- AlAs<sub>2</sub>Ga<sub>2</sub>Sb [I-4m2]: PBEsol minimum optical phonon frequency ω<sub>min</sub> at the Γ point (imaginary modes negative) 53.86 cm⁻¹, lattice thermal conductivity at 300 K, averaged over x, y and z 20.18 W m⁻¹ K⁻¹, lattice thermal conductivity perpendicular to the c axis at 300 K 23.69 W m⁻¹ K⁻¹, average lattice thermal conductivity of the isotopically pure crystal at 300 K 20.46 W m⁻¹ K⁻¹
- B<sub>3</sub>InN<sub>4</sub> [P-43m]: PBEsol Hill shear modulus 151.0 GPa, VRH-averaged elastic modulus E 383.5 GPa, max. Γ phonon freq. (computed cell) 991.7 cm⁻¹, enthalpy of mixing ΔH<sub>mix</sub> from the F-43m end members BN and InN 700.7 meV per atom, ν<sub>H</sub> 0.270, Vickers hardness H<sub>V</sub> from an empirical formula 22.80 GPa
- L12 Ag<sub>3</sub>Au [Pm-3m]: PET-OMAD-S (machine-learned potential) compression modulus 123 GPa
- β-CN<sub>2</sub>Sr [R-3m], (0001) biaxial strain, ε = -0.8%: PBEsol (remark: doubtful) lattice thermal conductivity at 300 K, averaged over x, y and z 10.61 W m⁻¹ K⁻¹, lattice thermal conductivity perpendicular to the c axis at 300 K 10.05 W m⁻¹ K⁻¹, lattice contribution to the c-axis thermal conductivity at 300 K 11.71 W m⁻¹ K⁻¹, average lattice thermal conductivity of the isotopically pure crystal at 300 K 10.65 W m⁻¹ K⁻¹